compound, symmetry, functional, Pugh's ratio B/G, compressional wave velocity [km/s], sound velocity vT (shear mode) [km/s], average acoustic velocity [km/s], Debye temperature θD [K], κ_min [W/mK]
YVSbO6, Cc, r2SCAN+U, 2.16, 6.94, 3.71, 4.15, 534, 1.5